First-principles data

ωB97M-V with measured sublimation enthalpies predicts that the reaction Mo((CH3)3CN)2Cl2(g) + 3 H2(g) → Mo(s) + 2 CH3CN(g) + 4 CH4(g) + 2 HCl(g) (remark: this method missed its lab check) has a reaction enthalpy at 298 K of -0.48 eV.
CCSD(T) with measured sublimation enthalpies predicts that the reaction Ru(C6H6)(tmm)(g) + 8 N2O(g) → Ru(s) + C6H6(g) + 4 CO2(g) + 3 H2(g) + 8 N2(g) (tmm: trimethylenemethane) has a reaction enthalpy at 298 K of -25.43 eV.